Computed values

## clean W(110) surface, surface W atom (bonded to 10 W, and to Nb and Cl of the adsorbate; level with the adsorbate-free surface's top heavy atom; one of 4 alike) beside reacted NbCl5 (split into Cl2Nb (on W) and 3 × Cl (on W)), coverage 0.88 per nm²
r2SCAN+rVV10 results
remark: other products may be lower
shortest W–W bond length: 2.67 Å
longest W–W bond length: 3.21 Å
W–Nb(ads) bond length: 2.62 Å
W–Cl(ads) bond length: 2.71 Å